Simulation summary

Crystal & Case & Method & Remark & Threshold Xe ion energy for any lasting displacement damage [eV] & Threshold electron energy for any lasting knock-on damage [keV] \\
\hline
tungsten(IV) selenide & primary W recoil, 2H form, struck atom bound to 6 selenium atoms, supercell of 150 atoms at 0 K on the r2SCAN+rVV10 lattice, initial momentum approx. 3° off [0001] and 48° off the direction toward a bonded neighbour, its line passing 0.2 Å from the Se site 4.9 Å further on & r²SCAN molecular dynamics & not checked against measurements; from the kinematics of one head-on collision with a free atom & 16.9 & 779 \\